Computed values

HISS predicts that Mg on Hf's site next to a vacancy of O in HfZrO4 in Pc (on the O site with 2 Hf + 1 Zr neighbours at a mean 2.11 Å, net spin 1 μB at charge +1 and 0 μB at charge 0) (remark: one charge is never the lowest (negative U); such barriers missed their lab check, and real ones can be far lower) has a Marcus capture barrier (electron capture at charge +1) of 2.24 eV.

rev-vdW-DF2//r2SCAN+rVV10 gives the etch step COF2(g) → COF (on 1 Hf and 1 O) + F (on 2 Hf), with the surface's O-Hf formed, and Hf-O and O-Hf parted (COF2 breaking its C-F bond) on bare amorphous HfO2 (1.19 nm² cell) (remark: not checked against measurements; one patch of a glass that a learned potential made) an adsorption energy before reaction (negative if bound) of -0.91 eV and a reaction energy (from the separated reactants to the product) of -2.61 eV.

RPBE gives transgranular (lattice) diffusion of Zn in fcc Ir (remark: the same calculation in r2SCAN missed its lab check) an activation energy including any defect formation of 3.88 eV.

DD-r2SCAN gives S on Ge's site next to a vacancy of Ge in diamond-cubic Ge in Fd-3m (net spin 0 μB at charge 0 and 1 μB at charge -1) (remark: the spin is unsure; depends on the cell's size; such values missed their lab check) an emission width at 0 K (electron capture at charge 0) of 0.06 eV and an emission width at 0 K (hole capture at charge -1) of 0.04 eV.

LAK on r2SCAN geometries gives an O atom (bonded to 2 Ga and 1 Zn; 3.38 Å from the defect) at interstitial H (charge -1; as H on metal; nearest metals Zn at 1.7 Å, Zn at 1.7 Å, Zn at 2.8 Å, Zn at 3.1 Å and Ga at 3.2 Å) in amorphous gallium zinc oxide with an atomic Ga:Zn ratio of 1:1 (remark: such values missed their lab check; a learned potential made the glass; usually not the lowest form at this charge) a quadrupole coupling C_Q of ¹⁷O of 5.10 MHz.

optB88-vdW//rev-vdW-DF2 gives the reaction CH3OH* → CH3O* + H* on Rh(211) precovered with 1.7 (MeCp) per nm² (1.78 nm² cell) (remark: not checked against measurements; the layer has a lower arrangement that the search missed) a reaction energy (each species adsorbed separately) of -0.48 eV.

DD-r2SCAN gives a Cl-for-O substitution adjacent to a Cl-for-O substitution in Cu2O in Pn-3m, No. 224 (most stable geometry for each charge state) (remark: the supercell may bias an open shell's anisotropy; not checked against measurements) a lowest principal value of the elastic dipole (positive if it expands the crystal) (charge +1, Fermi level at the valence band top) of 5.0 eV, a middle principal value of the elastic dipole (positive if it expands the crystal) (charge +1, Fermi level at the valence band top) of 8.3 eV and a highest principal value of the elastic dipole (positive if it expands the crystal) (charge +1, Fermi level at the valence band top) of 12.7 eV.

transition-state theory with Eckart tunneling on r2SCAN-D4//ωB97X-D3(BJ) predicts that the gas-phase ligand exchange Mo((CH3)3CN)2(N(CH3)2)2 + SiH2Cl2 → MoH((CH3)3CN)2(N(CH3)2) + SiHCl2N(CH3)2 (remark: not checked against measurements; overstated, as the saddle lies below the reactants) has a log10 of the rate constant in cm³ molecule⁻¹ s⁻¹ (100 °C, high-pressure limit) of -17.3, a log10 of the rate constant in cm³ molecule⁻¹ s⁻¹ (200 °C, high-pressure limit) of -17.4, a log10 of the rate constant in cm³ molecule⁻¹ s⁻¹ (300 °C, high-pressure limit) of -17.3 and a log10 of the rate constant in cm³ molecule⁻¹ s⁻¹ (400 °C, high-pressure limit) of -17.3.

HSE06+D3(BJ)//r2SCAN+rVV10 predicts that a single Co adatom on monolayer h-BN under 1.5% of biaxial tension (remark: the same calculation in r2SCAN+rVV10 missed its lab check on metal adatoms) has an adsorption energy from the free atom (negative if bound) of -0.219 eV.

HISS predicts that a Hf-for-Si substitution adjacent to a N monovacancy in beta-Si3N4 (nitrogen site having 3 silicon neighbours, mean distance 1.74 Å, excess of spin-up over spin-down worth 0 μB at charge -1 and 1 μB at charge -2, charge -1 relaxed to a metastable form) has a mass-weighted displacement ΔQ between the charge states (-1/-2) of 1.48 amu^½ Å and a largest displacement of an atom between the charge states (-1/-2) of 0.08 Å.

r2SCAN-D4/SMD//B3LYP-D4 with 12 explicit outer waters predicts that the aqueous complexation of [Sn(C2H9N2)(OH)(H2O)2]²⁺ by C2H8N2 yielding [Sn(C2H8N2)(C2H9N2)(OH)]²⁺ + 2 H2O (ligand, in any protonation state: ethylenediamine) (remark: the same calculation in ωB97M-V/SMD missed its lab check; the method's mean absolute error on like measurements is 2.9 log units; a structure keeps a stray imaginary mode) has a log10 of the binding constant at 25 °C of 5.7.

ωB97X-D3(BJ) predicts that the TS of the protolysis WO(CH3O)F3(g) + CH3OH(g) → WO(CH3O)2F2(g) + HF(g) (along the singlet reaction coordinate) has a W-F distance (breaking bond) of 2.27 Å, a W-F Mayer bond order (breaking bond) of 0.35, a H-O distance (breaking bond) of 1.22 Å, a H-O Mayer bond order (breaking bond) of 0.46, a W-O distance (forming bond) of 2.03 Å and a W-O Mayer bond order (forming bond) of 0.70.

r²SCAN gives an O atom (bonded to 2 In and 2 Ga; to 1 In and 2 Ga without the defect; 3.03 Å from the defect) at interstitial H (charge -1; as H on metal; nearest metals Ga at 1.5 Å, In at 2.3 Å, Ga at 2.3 Å, Ga at 3.5 Å and Ga at 3.5 Å) in amorphous In-Ga oxide (In:Ga = 1:5) (remark: such values missed their lab check; a learned potential made the glass; usually not the lowest form at this charge; includes a lasting rearrangement of the glass) a quadrupole coupling C_Q of ¹⁷O of -4.88 MHz and a field-gradient asymmetry η of 0.41.

RPBE//rev-vdW-DF2 predicts that Cu(CH3N(CH2)CH2CH(CH3)O)* → Cu* + CH3N(CH2)CH2CH(CH3)O* on the Al/Cu-terminated θ-CuAl2(101) surface (remark: the surface itself rearranges; an earlier saddle may be higher) has an activation barrier from the adsorbed reactant of 0.63 eV.

r²SCAN gives a Ta-for-Ge substitution in rutile GeO2 (most stable geometry for each charge state) (remark: not checked against measurements) a relaxation volume (charge 0) of 8.4 Å³.

r²SCAN gives an O atom (bonded to 3 In; 3.64 Å from the defect) at an O vacancy holding one H (charge +1; as H on metal; the missing O was bonded to 3 In; nearest metals In at 2.0 Å, In at 2.3 Å, In at 3.4 Å, In at 3.6 Å and In at 3.8 Å) in amorphous indium zinc oxide with an atomic In:Zn ratio of 2:1 (remark: such values missed their lab check; a learned potential made the glass) a quadrupole coupling C_Q of ¹⁷O of 5.09 MHz and a field-gradient asymmetry η of 0.32.